DFT results

Formula	Symmetry	Functional	Remark	Bulk modulus [GPa]
Sr2MnO2F2	I4/mmm, No. 139	PBEsol	not the ground state	99
Mg2ScGe	P4/mmm, No. 123	PBEsol	-	64
InGa2P3	Imm2, No. 44	PET-OMAD-S (machine-learned potential)	-	73
TiCoNiAl	F-43m, No. 216	PET-OMat-S (machine-learned potential)	-	165
PtCu3	Pmmm, No. 47	r2SCAN	-	186
ZnLaYAl	F-43m, No. 216	MACE-MPA-0 (machine-learned potential)	-	53
CsKZnSiTe4	I222, No. 23	LDA	-	24
ordered RaBe2As1.5P0.5	Amm2, No. 38	PET-MAD-S 1.6 (machine-learned potential)	-	56
RbGaCl3	C2/m	PBEsol	-	8
Ag3TiAl4	P4/mmm, No. 123	MACE-MPA-0 (machine-learned potential)	-	92
Y3ZnCu2	P4/mmm, No. 123	PET-MAD-S 1.6 (machine-learned potential)	-	67
AgPtCuAl	Pmmm, No. 47	PBEsol	-	171
ZrGe2O6	P-31m, No. 162	rigid-ion Morse (force field)	-	266
ordered BaMgAl0.5Ga2.5	C222, No. 21	PBEsol	doubtful: it relaxed to a cell whose proportions differ from the given one's by over 8%	49
Sr6TiO8	Fm-3m, No. 225	PBEsol	-	98
GaB3PAs3	Cm	PBEsol	-	121
RbPtO6Cl	P312, No. 149	SevenNet-0 (machine-learned potential)	-	62
Sr4AsBiO	I4mm	MACE-MPA-0+D3(BJ) (machine-learned potential)	-	44
KMgAsCl6	P312, No. 149	PET-MAD-S 1.6 (machine-learned potential)	-	19
Al2Ga3N3O3	Pmm2, No. 25	PBEsol	-	118
In4PbS3	I4/mmm	PBEsol	-	59
HfTi2Fe3Al6	Imm2, No. 44	PET-OMat-S (machine-learned potential)	-	145
Zr2CuAs4	P-4m2, No. 115	HISS	-	116
AlNbO4	F-43m, No. 216	HSE06	-	103
Hf4InC2As	P-6m2, No. 187	MACE-MPA-0 (machine-learned potential)	-	146
TiNbRu4Rh2Al4	C2/m, No. 12	MACE-MPA-0 (machine-learned potential)	-	230
Zr4TiVN6	P3m1, No. 156	PBEsol	-	278
SnPbGe4S2Te4	Cm, No. 8	PBEsol	-	43
Pb2TeSe4S2	C2, No. 5	LDA	-	50
PdZn5	P-62m, No. 189	PBEsol	-	120
K2RbTlI4	P2/m, No. 10	PBEsol	-	13
BaCa2Ag	P4/mmm, No. 123	MACE-MPA-0 (machine-learned potential)	-	19